r2SCAN+rVV10 gives Ni4PdCu3 (R-3m, no. 166) (remark: doubtful: it includes the strain energy of another functional's geometry) a mixing energy relative to PdNi and CuNi in the R-3m structure of 9.957 meV atom⁻¹.

LDA (VWN) gives Ni2PdCu (P2/m, no. 10) (remark: doubtful: it includes the strain energy of another functional's geometry) a mixing energy relative to PdNi and CuNi in the R-3m structure of 2.490 meV atom⁻¹.